Computed values

- Co(CH3N(CH2)CH2CH2N(CH3)CH3)Cl2* → CoCl2* + CH3N(CH2)CH2CH2N(CH3)CH3* on the Al/Co-terminated CoAl(110) surface: r²SCAN+rVV10//rev-vdW-DF2 (remark: the same calculation in rev-vdW-DF2 missed its lab check; the energy of spin polarization is rev-vdW-DF2's; the barrier may be too low, as DFT didn't follow the whole path; the slab's lower magnetic state isn't used) activation barrier from the adsorbed reactant 1.01 eV